Computed values

When RbCoS$_2$O$_8$ (space group No. 2) is calculated with r2SCAN+U, the splitting between the top valence band and the next same-spin band is 0.01 eV. When C12H8CuI2N2O4 (space group P21/c) is calculated with r2SCAN+rVV10, the splitting between the top valence band and the next same-spin band is 0.38 eV. When TiNiY$_2$O$_6$ (space group No. 14) is calculated with r2SCAN+U, the splitting between the top valence band and the next same-spin band is 0.00 eV. We ran r2SCAN on CuSmCaO$_3$Cl (space group No. 129) and found that its splitting between the top valence band and the next same-spin band is 0.00 eV. We ran r2SCAN+U on TiCaBaF$_7$ (space group No. 14) and found that its splitting between the top valence band and the next same-spin band is 0.00 eV. We ran r2SCAN on Heusler CrRu$_2$Ge and found that its splitting between the top valence band and the next same-spin band is 0.11 eV. We ran r2SCAN+rVV10 on CeSeCl (space group No. 14) and found that its splitting between the top valence band and the next same-spin band is 0.00 eV and its depth of the opposite-spin valence-band top below the VBM is 1.08 eV. We ran r2SCAN+U on Fe2O(SO4)2 (space group C2/m) and found that its splitting between the top valence band and the next same-spin band is 0.01 eV. When IrLa$_2$SrO$_6$ (space group No. 14) is calculated with r2SCAN, the splitting between the top valence band and the next same-spin band is 0.00 eV. When Cr$_2$CaSr$_4$O$_6$S$_2$ (space group No. 115) is calculated with r2SCAN, the splitting between the top valence band and the next same-spin band is 0.00 eV. When CoCuFrS$_2$ (space group No. 119) is calculated with r2SCAN, the splitting between the top valence band and the next same-spin band is 0.30 eV. We ran r2SCAN+U+rVV10 on CoCdBr$_4$ (space group No. 20) and found that its splitting between the top valence band and the next same-spin band is 0.01 eV. When IrCu$_2$Na$_3$O$_6$ (space group No. 12) is calculated with r2SCAN, the splitting between the top valence band and the next same-spin band is 0.06 eV. When CdCoPuO6 (space group P-31c) is calculated with r2SCAN+U, the splitting between the top valence band and the next same-spin band is 0.00 eV. We ran r2SCAN+U on TiMnO$_3$ (space group No. 63) and found that its splitting between the top valence band and the next same-spin band is 0.72 eV. When Ga$_2$NiO$_4$ (space group No. 74) is calculated with r2SCAN+U, the splitting between the top valence band and the next same-spin band is 0.17 eV.